Calculated properties

Compound; Symmetry; Case; Theory; Average S–Si bond length over 3 bonds to the defect S [Å]
4H-SiC; P63mc; S on C's site next to S on C's site, 4H polytype, charge +1, Cs symmetry; HSE06 at r2SCAN's lattice; 2.160